DFT results

1. VPd3 [P63/mmc], (0001) surface, 6.6 Å film: HSE (remark: doubtful: the cells may be in different spin or electronic states, so their differences needn't come from the stated change) vacuum work function 4.64 eV
2. ZrHf2Sc8 [P-1, #2], (100)-oriented surface, 15.8 Å film: r²SCAN vacuum work function 3.00 eV
3. PtIrZr2Si2 [Pmn21, #31], (010)-oriented surface, 13.1 Å film: HSEsol vacuum work function 5.01 eV
4. VGeSb [P4/nmm, #129], (100)-oriented surface, 9.0 Å film: r²SCAN (remark: doubtful) vacuum work function 4.45 eV
5. PdPt4Ru [P4/mmm, #123], (110)-oriented surface, 7.7 Å film: MS-B86bl vacuum work function 5.33 eV
6. CuPt5 [P4/mmm, #123], (110)-oriented surface, 7.8 Å film: r²SCAN vacuum work function 5.56 eV
7. Rh2LaP2 [P4/nmm, #129], (100)-oriented surface, 10.4 Å film: GGA-PBEsol vacuum work function 3.98 eV
8. PdTa3 [Cmmm, #65], (100)-oriented surface, 8.6 Å film: GGA-PBEsol vacuum work function 4.09 eV